formula & symmetry & theory & remark & result \\
\hline
Pb(OH)I & Pnma & r²SCAN with HSE06 band edges & - & p-type pinning level above the valence band edge 0.66 eV \\
cadmium palladium fluoride CdPdF₆ & R3̄, #148 & r²SCAN with HSE06 band edges & only lower bounds & p-type pinning level above the valence band edge -0.17 eV; n-type doping limit below the CBM -0.01 eV \\
barium magnesium tantalum oxide Ba₃MgTa₂O₉ & P3̄m1, #164 & r²SCAN with HSE06 band edges & - & p-type pinning level above the valence band edge 1.27 eV; n-type doping limit below the CBM -0.02 eV \\
Bi12TiO20 & I23 & r²SCAN with HSE06 band edges & - & p-type pinning level above the valence band edge 1.27 eV; n-type doping limit below the CBM 0.76 eV \\
strontium aluminum antimonide Sr₅Al₂Sb₆ & Pnma, #62 & r²SCAN+rVV10 with HSE06 band edges & - & p-type pinning level above the valence band edge -0.20 eV; n-type doping limit below the CBM 0.16 eV \\
alpha-ZrI₂ & - & r²SCAN+rVV10 with HSE06 band edges & - & p-type pinning level above the valence band edge -0.73 eV; n-type doping limit below the CBM -0.60 eV \\
bismuth rhodium selenide BiRhSe & P2₁3, #198 & r²SCAN with HSE06 band edges & - & p-type pinning level above the valence band edge -0.43 eV; n-type doping limit below the CBM -0.61 eV \\
2H-WSe₂ & - & r²SCAN+rVV10 with HSE06 band edges & - & p-type pinning level above the valence band edge -2.03 eV; n-type doping limit below the CBM -1.04 eV \\
mercury zinc telluride Hg₂ZnTe₃ & Cc, #9 & r²SCAN+rVV10 with HSE06 band edges & - & p-type pinning level above the valence band edge -0.44 eV; n-type doping limit below the CBM -0.20 eV \\
α-V₂O₅ & Pmmn, #59 & r²SCAN+rVV10 with HSE06 band edges & - & p-type pinning level above the valence band edge 1.99 eV; n-type doping limit below the CBM -0.29 eV \\
rubidium lithium hafnium sulfide RbLiHfS₃ & Cmcm, #63 & r²SCAN with HSE06 band edges & - & p-type pinning level above the valence band edge 0.38 eV; n-type doping limit below the CBM -0.28 eV \\
scandium aluminum carbide ScAl₃C₃ & P6₃/mmc, #194 & r²SCAN with HSE06 band edges & - & p-type pinning level above the valence band edge -0.25 eV; n-type doping limit below the CBM -0.94 eV \\
CuCdGaS3 & Cm & r²SCAN with HSE06 band edges & - & p-type pinning level above the valence band edge -0.08 eV; n-type doping limit below the CBM 0.13 eV \\
aragonite-type PrBO₃ & - & r²SCAN with HSE06 band edges & only lower bounds & p-type pinning level above the valence band edge 0.81 eV \\
RbLaW2O8 & C2/m & r²SCAN with HSE06 band edges & only lower bounds & p-type pinning level above the valence band edge 1.75 eV; n-type doping limit below the CBM 0.45 eV \\
alpha-rhombohedral B & - & r²SCAN with HSE06 band edges & - & p-type pinning level above the valence band edge -1.16 eV; n-type doping limit below the CBM -0.46 eV \\
Bi1 Sb7 Te12 & C2/m, #12 & r²SCAN+rVV10 with HSE06 band edges & - & p-type pinning level above the valence band edge -0.49 eV; n-type doping limit below the CBM 0.16 eV \\
Cu2 Ge1 Mg1 Te4 & I4̄2m, #121 & r²SCAN+rVV10 with HSE06 band edges & - & p-type pinning level above the valence band edge -0.10 eV; n-type doping limit below the CBM 0.46 eV \\
Cl3 I1 & P2₁/c, #14 & r²SCAN+rVV10 with HSE06 band edges & only lower bounds & p-type pinning level above the valence band edge 0.10 eV \\
trigonal Te & - & r²SCAN+rVV10 with HSE06 band edges & - & p-type pinning level above the valence band edge -0.62 eV; n-type doping limit below the CBM -0.13 eV \\
Ra2SrSe3 & P-3m1 & r²SCAN+rVV10 with HSE06 band edges & only lower bounds & p-type pinning level above the valence band edge -0.32 eV; n-type doping limit below the CBM -1.34 eV \\
Cs1 O8 Se2 Y1 & P3̄m1, #164 & r²SCAN with HSE06 band edges & only lower bounds; The perfect crystal gains by a distortion that a defect or a carrier set off in another calculation, so it is probably unstable at 0 K, and these numbers are for the undistorted form & p-type pinning level above the valence band edge 1.78 eV \\
B1 Co1 Mg1 O4 & Pnma, #62 & r²SCAN with HSE06 band edges & only lower bounds & p-type pinning level above the valence band edge 1.27 eV \\
strontium zirconium fluoride SrZrF₆ & Cmme, #67 & r²SCAN with HSE06 band edges & only lower bounds & p-type pinning level above the valence band edge 0.85 eV; n-type doping limit below the CBM 0.89 eV \\